Q: What does r2SCAN give for LuNi (Pnma)?
A: The B0 is 96 GPa.

Q: What does r²SCAN+rVV10 give for HgBeS2 (I-42d)?
A: The B0 is 79 GPa.

Q: What does r2SCAN give for MgAuCd2 (I4/mmm)?
A: The B0 is 75 GPa.

Task: estimate the r²SCAN+rVV10 result for Sc3Cd2In (P-3m1).
Answer: B0 76 GPa